Computed values

[r2SCAN+rVV10] FE BaTiO3 (tetragonal, P4mm, (001) orientation) between the Co-terminated faces of two CoAl(001) electrodes shorted together, 16 cation planes thick, ending in TiO2 below and BaO above, CsCl-type CoAl strained to fit the film, abrupt single-domain model, polarized toward the top interface, at the interface that the polarization points toward (remark: not checked against measurements): areal density of contacts from the film's O to the electrode's Co = 6.4 per nm², shortest length of contacts from the film's O to the electrode's Co = 2.07 Å, mean length of contacts from the film's O to the electrode's Co = 2.07 Å, areal density of contacts from the film's Ba to the electrode's Co = 31.8 per nm², shortest length of contacts from the film's Ba to the electrode's Co = 2.38 Å, mean length of contacts from the film's Ba to the electrode's Co = 3.30 Å
[r2SCAN+rVV10] a shorted capacitor of tetragonal (P4mm) PbTiO3 (001) between Co-ended CoAl(001) electrodes, 17 cation planes thick, ending in PbO, CsCl-type CoAl strained to fit the film, abrupt single-domain model, at the interface that the polarization points away from (remark: not checked against measurements): areal density of contacts from the film's O to the electrode's Co = 6.6 per nm², shortest length of contacts from the film's O to the electrode's Co = 1.80 Å, mean length of contacts from the film's O to the electrode's Co = 1.80 Å, areal density of contacts from the film's Pb to the electrode's Co = 6.6 per nm², shortest length of contacts from the film's Pb to the electrode's Co = 2.47 Å, mean length of contacts from the film's Pb to the electrode's Co = 2.47 Å